{"compound": "aminated monoclinic HfO2(001), with 3.8 bridging NH2 and 3.8 bridging OH per nm²", "system": "band of the rock of NH2 bonded to two Hf (3 modes per cell) at the reacting site before the step N-H* + HfCl4 → N-HfCl3* + HCl, 1.1 nm² cell", "method": "r²SCAN+rVV10", "remark": "such values missed their lab check in r2SCAN+rVV10", "harmonic wavenumber of the band's lowest mode [cm-1]": 581, "harmonic wavenumber of the band's highest mode [cm-1]": 586}